{"formula": "Cd2TaO3(BO3)", "sg": "Cmcm", "xc": "r²SCAN", "optical dielectric constant calculated with r2SCAN": 4.12}
{"formula": "Ba2MgAs2O6", "sg": "R-3m", "xc": "r²SCAN", "optical dielectric constant calculated with r2SCAN": 3.86}
{"formula": "Rb2GeBr6", "sg": "P-3m1", "xc": "r²SCAN", "optical dielectric constant calculated with r2SCAN": 3.57}
{"formula": "BiNaF6", "sg": "R-3", "xc": "r²SCAN", "optical dielectric constant calculated with r2SCAN": 2.08}
{"formula": "AuCsS2", "sg": "P2/c", "xc": "r²SCAN", "optical dielectric constant calculated with r2SCAN": 4.19}
{"formula": "RbSnBr3", "sg": "Pnma", "xc": "r²SCAN", "optical dielectric constant calculated with r2SCAN": 4.99}
{"formula": "marcasite-type FeP2", "xc": "r²SCAN", "optical dielectric constant calculated with r2SCAN": 18.36}
{"formula": "α′-Mo2HfO8", "xc": "r²SCAN", "optical dielectric constant calculated with r2SCAN": 3.32}
{"formula": "wurtzite GaN", "sg": "P63mc", "xc": "r²SCAN", "optical dielectric constant calculated with r2SCAN": 5.39, "measured": "electronic permittivity = 5.4 (wurtzite)"}
{"formula": "RbBaAgC4", "sg": "I4mm", "xc": "r²SCAN", "optical dielectric constant calculated with r2SCAN": 3.25}
{"formula": "Cu2SrS2", "sg": "C2/m", "xc": "r²SCAN", "optical dielectric constant calculated with r2SCAN": 5.91}
{"formula": "GaLiSi2O6 clinopyroxene", "sg": "C2/c", "xc": "r²SCAN", "optical dielectric constant calculated with r2SCAN": 2.92}
{"formula": "SrCsBr3", "sg": "Cmcm", "xc": "r²SCAN", "optical dielectric constant calculated with r2SCAN": 2.85}
{"formula": "CuLuBaSe3", "sg": "Cmcm", "xc": "r²SCAN", "optical dielectric constant calculated with r2SCAN": 6.76}
{"formula": "MoZnN2", "sg": "P63/mmc", "xc": "r²SCAN", "optical dielectric constant calculated with r2SCAN": 13.50}
{"formula": "WO3", "sg": "P4/nmm", "xc": "r²SCAN", "optical dielectric constant calculated with r2SCAN": 5.86, "measured": "WO3 (P21/c): electronic permittivity = 5 (300 K)"}